Calculated properties

## clean W(110) + 1.2 O/nm², recoil ejection of WO from the surface, kick along the outward normal to the group WO as a whole with ligands that it shared with its neighbours, which has 10 W-W and 2 O-W bonds to the surface and whose W lies 1.16 Å below the highest atom, 0.85 nm² cell at 0 K
r²SCAN results
mean length of its W–W bonds with the surface prior to the kick: 2.91 Å
mean d_O-W to the surface prior to the kick: 2.05 Å
W-O bond distance internal to the group, pre-kick: 2.06 Å
initial net Bader charge of the group: -0.79 e
initial Bader charge of the W recoil atom: 0.28 e
avg. Bader charge (bonded W neighbors, pre-kick): 0.05 e